Calculated properties

non-crystalline Si-Al-O-N (cation ratio Si:Al = 60:40, N/(N+O) = 0.31)
functional: r2SCAN+rVV10
remark: a learned potential made the glass
cv (harmonic, 100 K): 0.216 J g⁻¹ K⁻¹
cv (harmonic, 150 K): 0.377 J g⁻¹ K⁻¹
cv (harmonic, 200 K): 0.519 J g⁻¹ K⁻¹
cv (harmonic, 250 K): 0.639 J g⁻¹ K⁻¹
cv (harmonic, 300 K): 0.739 J g⁻¹ K⁻¹
cv (harmonic, 400 K): 0.886 J g⁻¹ K⁻¹

non-crystalline B0.768C0.085N0.146:H (18 at.% H, mass density 1.759 g cm⁻³)
functional: r2SCAN+rVV10
remark: a learned potential made the glass
cv (harmonic, 100 K): 0.202 J g⁻¹ K⁻¹
cv (harmonic, 150 K): 0.413 J g⁻¹ K⁻¹
cv (harmonic, 200 K): 0.652 J g⁻¹ K⁻¹
cv (harmonic, 250 K): 0.892 J g⁻¹ K⁻¹
cv (harmonic, 300 K): 1.11 J g⁻¹ K⁻¹
cv (harmonic, 400 K): 1.47 J g⁻¹ K⁻¹

amorphous C57H25Si18 at 2.700 g/cm³
functional: r2SCAN+rVV10
remark: a learned potential made the glass; the glass is under strong stress
cv (harmonic, 100 K): 0.157 J g⁻¹ K⁻¹
cv (harmonic, 150 K): 0.315 J g⁻¹ K⁻¹
cv (harmonic, 200 K): 0.478 J g⁻¹ K⁻¹
cv (harmonic, 250 K): 0.637 J g⁻¹ K⁻¹
cv (harmonic, 300 K): 0.785 J g⁻¹ K⁻¹
cv (harmonic, 400 K): 1.04 J g⁻¹ K⁻¹

non-crystalline Ge–Te–Se (10 at.% Ge, 77 at.% Te and 13 at.% Se)
functional: r2SCAN+rVV10
remark: a learned potential made the glass
cv (harmonic, 100 K): 0.176 J g⁻¹ K⁻¹
cv (harmonic, 150 K): 0.195 J g⁻¹ K⁻¹
cv (harmonic, 200 K): 0.203 J g⁻¹ K⁻¹
cv (harmonic, 250 K): 0.207 J g⁻¹ K⁻¹
cv (harmonic, 300 K): 0.209 J g⁻¹ K⁻¹
cv (harmonic, 400 K): 0.212 J g⁻¹ K⁻¹

non-crystalline SiBOx (Si:B = 81:19)
functional: r2SCAN+rVV10
remark: a learned potential made the glass; the cells have voids
cv (harmonic, 500 K): 1.00 J g⁻¹ K⁻¹
cv (harmonic, 600 K): 1.07 J g⁻¹ K⁻¹

non-crystalline SiPCaOx (Si:P:Ca = 71:18:11)
functional: r2SCAN+rVV10
remark: a learned potential made the glass
cv (harmonic, 500 K): 0.950 J g⁻¹ K⁻¹
cv (harmonic, 600 K): 1.01 J g⁻¹ K⁻¹

non-crystalline TaBiOx (Ta:Bi = 59:41)
functional: r2SCAN+rVV10
remark: a learned potential made the glass
cv (harmonic, 500 K): 0.306 J g⁻¹ K⁻¹
cv (harmonic, 600 K): 0.316 J g⁻¹ K⁻¹

non-crystalline Sb–Se (27 at.% Sb and 73 at.% Se)
functional: r2SCAN+rVV10
remark: a learned potential made the glass
cv (harmonic, 100 K): 0.209 J g⁻¹ K⁻¹
cv (harmonic, 150 K): 0.240 J g⁻¹ K⁻¹
cv (harmonic, 200 K): 0.254 J g⁻¹ K⁻¹
cv (harmonic, 250 K): 0.261 J g⁻¹ K⁻¹
cv (harmonic, 300 K): 0.266 J g⁻¹ K⁻¹
cv (harmonic, 400 K): 0.270 J g⁻¹ K⁻¹

non-crystalline Ge–As–Te (18 at.% Ge, 42 at.% As and 40 at.% Te)
functional: r2SCAN+rVV10
remark: a learned potential made the glass
cv (harmonic, 100 K): 0.191 J g⁻¹ K⁻¹
cv (harmonic, 150 K): 0.223 J g⁻¹ K⁻¹
cv (harmonic, 200 K): 0.238 J g⁻¹ K⁻¹
cv (harmonic, 250 K): 0.246 J g⁻¹ K⁻¹
cv (harmonic, 300 K): 0.250 J g⁻¹ K⁻¹
cv (harmonic, 400 K): 0.255 J g⁻¹ K⁻¹

non-crystalline HfLuSrOx (Hf:Lu:Sr = 85:9:6)
functional: r2SCAN+rVV10
remark: a learned potential made the glass
cv (harmonic, 500 K): 0.320 J g⁻¹ K⁻¹
cv (harmonic, 600 K): 0.330 J g⁻¹ K⁻¹

non-crystalline AlZrOx (Al:Zr = 59:41)
functional: r2SCAN+rVV10
remark: a learned potential made the glass
cv (harmonic, 500 K): 0.721 J g⁻¹ K⁻¹
cv (harmonic, 600 K): 0.753 J g⁻¹ K⁻¹

non-crystalline Ge–Sb–Te (31 at.% Ge, 11 at.% Sb and 58 at.% Te)
functional: r2SCAN+rVV10
remark: a learned potential made the glass
cv (harmonic, 100 K): 0.184 J g⁻¹ K⁻¹
cv (harmonic, 150 K): 0.205 J g⁻¹ K⁻¹
cv (harmonic, 200 K): 0.214 J g⁻¹ K⁻¹
cv (harmonic, 250 K): 0.218 J g⁻¹ K⁻¹
cv (harmonic, 300 K): 0.221 J g⁻¹ K⁻¹
cv (harmonic, 400 K): 0.223 J g⁻¹ K⁻¹

amorphous Fe68B12Ni12C8
functional: DFT (r2SCAN)
remark: a learned potential made the glass
cv (harmonic, 500 K): 0.499 J g⁻¹ K⁻¹
cv (harmonic, 600 K): 0.507 J g⁻¹ K⁻¹

amorphous H49C40B11 at 1.324 g/cm³
functional: r2SCAN+rVV10
remark: a learned potential made the glass
cv (harmonic, 500 K): 2.02 J g⁻¹ K⁻¹
cv (harmonic, 600 K): 2.29 J g⁻¹ K⁻¹

non-crystalline Hf-Y-Zr-O-N (cation ratio Hf:Y:Zr = 50:33:17, N/(N+O) = 0.22)
functional: r2SCAN+rVV10
remark: a learned potential made the glass
cv (harmonic, 100 K): 0.137 J g⁻¹ K⁻¹
cv (harmonic, 150 K): 0.204 J g⁻¹ K⁻¹
cv (harmonic, 200 K): 0.256 J g⁻¹ K⁻¹
cv (harmonic, 250 K): 0.293 J g⁻¹ K⁻¹
cv (harmonic, 300 K): 0.320 J g⁻¹ K⁻¹
cv (harmonic, 400 K): 0.354 J g⁻¹ K⁻¹

non-crystalline AlCaSiOx (Al:Ca:Si = 52:35:13)
functional: r2SCAN+rVV10
remark: a learned potential made the glass
cv (harmonic, 100 K): 0.277 J g⁻¹ K⁻¹
cv (harmonic, 150 K): 0.439 J g⁻¹ K⁻¹
cv (harmonic, 200 K): 0.571 J g⁻¹ K⁻¹
cv (harmonic, 250 K): 0.675 J g⁻¹ K⁻¹
cv (harmonic, 300 K): 0.756 J g⁻¹ K⁻¹
cv (harmonic, 400 K): 0.868 J g⁻¹ K⁻¹